low-density amorphous InGaZnO₄ (5.24 g/cm³), O atom (bonded to 2 Ga and 1 Zn; 2.85 Å from the defect) at an O vacancy holding two H (charge 0; as two H on metals; the missing O was bonded to 2 In and 2 Zn; nearest metals In at 1.9 Å, In at 2.2 Å, Zn at 2.3 Å, Zn at 2.3 Å and Ga at 3.4 Å) by DFT (r2SCAN) (remark: such values missed their lab check; a learned potential made the glass) → quadrupole coupling C_Q of ¹⁷O 4.45 MHz, field-gradient asymmetry η 0.74